{"compound": "NbHf₄C₂N₃(0 1 0) surface", "space_group": "Cm", "system": "9.0 Å film", "method": "PET-MAD-S 1.6 (machine-learned potential)", "surface energy [J/m2]": 1.57}
{"compound": "PdSr₂O₄(0 1 0) surface", "space_group": "Pbam", "system": "14.6 Å film", "method": "HSE", "surface energy [J/m2]": 1.52}
{"compound": "Au3Ag5", "space_group": "I-4m2", "system": "(100) surface, 10.2 Å film", "method": "HSE", "remark": "doubtful: it includes the strain energy of another functional's geometry", "surface energy [J/m2]": 0.88}
{"compound": "MgSc2Hf", "space_group": "R-3m", "system": "(10-10) surface, 4.6 Å film", "method": "GGA-PBEsol", "surface energy [J/m2]": 1.43}
{"compound": "Cu₂YbLiP₂(101̄0) surface", "space_group": "P3̄m1", "system": "6.8 Å film", "method": "r²SCAN", "surface energy [J/m2]": 1.61}
{"compound": "CrPdAs", "space_group": "Pnma", "system": "(010) surface, 3.8 Å film", "method": "r2SCAN+SOC", "surface energy [J/m2]": 1.12}
{"compound": "TiGeO4", "space_group": "I-4m2", "system": "(100) surface, 3.7 Å film", "method": "HSE", "surface energy [J/m2]": 0.64}
{"compound": "ZnGeO3", "space_group": "Pnma", "system": "(100) surface, 5.1 Å film", "method": "vdW-DF-C09", "remark": "doubtful: it includes the strain energy of another functional's geometry", "surface energy [J/m2]": 1.54}
{"compound": "L12 InAg₃(1 1 1) surface", "system": "9.6 Å film", "method": "BEEF-vdW", "surface energy [J/m2]": 0.59}
{"compound": "Sc4Ga2O", "space_group": "I4/mmm", "system": "(100) surface, 8.4 Å film", "method": "r2SCAN+D3(BJ)-ATM", "surface energy [J/m2]": 1.61}
{"compound": "Cu₂SrBaSi₂(112̄0) surface", "space_group": "P3̄m1", "system": "4.1 Å film", "method": "LDA", "remark": "doubtful: it includes the strain energy of another functional's geometry", "surface energy [J/m2]": 1.13}
{"compound": "SnNiPd(1 0 0) surface", "space_group": "P2₁/m", "system": "7.7 Å film", "method": "SG4", "remark": "doubtful: it includes the strain energy of another functional's geometry", "surface energy [J/m2]": 1.54}
{"compound": "lisiguangite (BiPtCuS₃)", "system": "(0 0 1)-oriented surface, 18.7 Å film", "method": "vdW-DF2", "remark": "doubtful: it includes the strain energy of another functional's geometry", "surface energy [J/m2]": 0.32}
{"compound": "Rb3CrH6", "space_group": "Fm-3m", "system": "(110) surface, 9.3 Å film", "method": "HSE", "surface energy [J/m2]": 0.35}
{"compound": "SnRu(1 1 0) surface", "space_group": "Pm3̄m", "system": "13.6 Å film", "method": "vdW-DF3-opt1", "remark": "doubtful: it includes the strain energy of another functional's geometry", "surface energy [J/m2]": 1.23}
{"compound": "Pt5In", "space_group": "C2/m", "system": "(010) surface, 8.5 Å film", "method": "r2SCAN+SOC", "remark": "doubtful: it includes the strain energy of another functional's geometry", "surface energy [J/m2]": 2.01}
{"compound": "AlZn₃Ca₂(101̄0) surface", "space_group": "P6₃/mmc", "system": "9.6 Å film", "method": "HSE", "remark": "doubtful: it includes the strain energy of another functional's geometry", "surface energy [J/m2]": 0.75}
{"compound": "BiCuCa(101̄0) surface", "space_group": "P6̄2m", "system": "18.6 Å film", "method": "PET-MAD-S 1.6 (machine-learned potential)", "surface energy [J/m2]": 0.72}
{"compound": "Ni₃CoFe₂(112̄0) surface", "space_group": "P3̄m1", "system": "4.9 Å film", "method": "MACE-MPA-0 (machine-learned potential)", "surface energy [J/m2]": 2.41}
{"compound": "BaSrPBr", "space_group": "R3m", "system": "(11-20) surface, 6.8 Å film", "method": "PET-OMat-S+D3(BJ) (machine-learned potential)", "surface energy [J/m2]": 0.75}
{"compound": "Al₅Ni₄Rh(1 0 1) surface", "space_group": "P4/mmm", "system": "8.5 Å film", "method": "r²SCAN", "surface energy [J/m2]": 2.45}
{"compound": "NiCoBaP₂(1 0 0) surface", "space_group": "I4̄m2", "system": "5.7 Å film", "method": "MACE-MPA-0 (machine-learned potential)", "surface energy [J/m2]": 1.02}
{"compound": "WMo2Ge6", "space_group": "Immm", "system": "(010) surface, 16.4 Å film", "method": "HSEsol", "remark": "doubtful: it includes the strain energy of another functional's geometry", "surface energy [J/m2]": 2.02}
{"compound": "ordered AgCl₀.₅Br₀.₅(1 1 0) surface", "space_group": "I4̄2d", "system": "6.4 Å film", "method": "PET-MAD-S 1.6 (machine-learned potential)", "surface energy [J/m2]": 0.09}